DFT results

Formula & Space group & Method & Result \\
\hline
cesium tetrabromozincate & No. 62 & r²SCAN+rVV10 shifted to the HSE06 gap & refractive index at 589 nm (along a) 1.78; refractive index at 589 nm (along b) 1.77; refractive index at 589 nm (along c) 1.76 \\
rhodium(III) iodide & No. 148 & r²SCAN+rVV10 shifted to the HSE06 gap & refractive index at 589 nm (across c) 3.86; refractive index at 589 nm (along c) 3.50 \\
IrSF & No. 156 & r²SCAN shifted to the HSE06 gap with spin–orbit coupling & refractive index at 589 nm (across c) 3.48; refractive index at 589 nm (along c) 2.43 \\
La2As4O9 & P-1 & r²SCAN shifted to the HSE06 gap & refractive index at 589 nm (at 20° from c) 1.93; refractive index at 589 nm (nearly perpendicular to the bc plane) 1.97; refractive index at 589 nm (at 16° from b) 2.00 \\